## GaInBN3 [#156]
r²SCAN results
volumetric mass density: 6.023 g cm⁻³
mean nearest-neighbour (NN) spacing: 1.786 Å
lattice constant a: 3.123 Å
unit-cell edge length c: 7.747 Å
avg. NN distance at the In site (4 neighbors): 2.075 Å